First-principles data

As2Te2S (R-3m, No. 166), (0001) slab; r2SCAN+rVV10; ionization potential: 5.0 eV
Li2TeS3 (P21/c), (100) surface; r²SCAN; ionization potential: 5.7 eV
GaBO3 (gallium orthoborate) (P3121, No. 152), (01-12) slab; r²SCAN; ionization potential: 7.8 eV
calcium bismuth vanadium oxide (Ca2BiVO6) (Cmc21, No. 36), (130) slab; r²SCAN; ionization potential: 5.1 eV
tetradymite (Bi2Te2S), (0001) slab; r2SCAN+D4; ionization potential: 5.5 eV
TiP2S6 (Fdd2, No. 43), (110) slab; r2SCAN+rVV10; ionization potential: 6.2 eV
2H-MoTe2 (P63/mmc), (0001) surface; r2SCAN+D4; ionization potential: 5.0 eV; vs experiment: ionisation energy = 4.9 eV ((0001) face, photoemission)
PbHfO3 (R-3), (0001) surface; r2SCAN+rVV10; ionization potential: 5.0 eV
In3PTe3 (Pmn21), (110) surface; r²SCAN; ionization potential: 5.7 eV
silver zinc gallium oxide (AgZn2GaO4) (Pmn21, No. 31), (110) slab; r²SCAN; ionization potential: 6.0 eV
BaAg2SiS4 (I-42m, No. 121), (001) slab; r²SCAN; ionization potential: 5.3 eV
tin vanadium oxide (SnVO4) (Cmmm, No. 65), (010) slab; r2SCAN+U+rVV10; ionization potential: 6.1 eV
Ba3SiO5 (tribarium silicate) (I4/mcm, No. 140), (112) slab; r²SCAN; ionization potential: 2.5 eV
K2(N3)Br (P4/mbm, No. 127), (112) slab; r²SCAN; ionization potential: 5.0 eV
V2SiO5 (P-1, No. 2), (010) slab; r²SCAN; ionization potential: 4.8 eV
Ba3Al2N4 (Pnna), (001) surface; r²SCAN; ionization potential: 1.5 eV
rubidium bismuth oxide (RbBiO3) (R-3, No. 148), (0001) slab; r²SCAN; ionization potential: 4.3 eV
LiLa(CO3)2 (C2/c, No. 15), (010) slab; r2SCAN+rVV10; ionization potential: 7.3 eV
yttrium ruthenium oxide (YRuO4) (Pc, No. 7), (010) slab; r²SCAN; ionization potential: 5.6 eV
ordered MgTe0.25Se0.75 (R-3m, No. 166), (01-18) slab; r²SCAN; ionization potential: 4.5 eV
TbOBr (P4/nmm), (001) surface; r²SCAN (remark: 4f levels left out); ionization potential: 7.5 eV
α′-gallium sesquisulfide (Cc, No. 9), (010) slab; r²SCAN; ionization potential: 6.3 eV
B1 calcia, (100) slab; r2SCAN+U+rVV10; ionization potential: 4.3 eV
Sr-Sn compound Sr2Sn (Pnma, No. 62), (001) slab; r2SCAN+rVV10; ionization potential: 2.6 eV
copper mercury aluminum telluride (CuHg2AlTe4) (Pmn21, No. 31), (110) slab; r²SCAN; ionization potential: 5.1 eV
zinc gallium oxide spinel, (100) slab; r2SCAN+U+rVV10; ionization potential: 6.3 eV
Mn2SiO4 (manganese(II) orthosilicate) (Pnma, No. 62), (100) slab; r²SCAN; ionization potential: 4.2 eV
CaAl(HPO4)(PO4)·2H2O (P21, No. 4), (001) slab; r2SCAN+rVV10; ionization potential: 6.1 eV
ordered Bi2Te1.5S1.5 (R-3m, No. 166), (0001) slab; r2SCAN+rVV10; ionization potential: 6.1 eV
Mg2NbN3 (C2/c), (10-1) surface; r²SCAN; ionization potential: 4.5 eV
NaLuCl4 (Pbcn), (110) surface; r²SCAN; ionization potential: 7.9 eV
KGe2N3 (Cmc21, No. 36), (110) slab; r2SCAN+rVV10; ionization potential: 3.9 eV